r2SCAN ΔSCF on r2SCAN+rVV10 geometries gives a C atom (in a molecule with no bond to the surface; bonded to N and 3 C; one of 2 alike) of intact adsorbed SiH2(NHtBu)2 on am-SiO₂ with a surface OH concentration of 4.1 per nm² (coverage 0.69 per nm²) (remark: its lab check passed, but had no case like this; one small patch, and a learned potential made the glass; the surface is metastable, as it has a lower form) a C 1s core ionization energy (relative to the vacuum level of the surface with no adsorbate, calibrated using one experimental peak) of 291.05 eV.

r2SCAN+rVV10 gives single Sn atom on freestanding pristine monolayer 1T-HfS₂ (where it lands) (remark: this method missed its lab check) a perpendicular distance from the mid-plane of the sheet of 3.25 angstrom.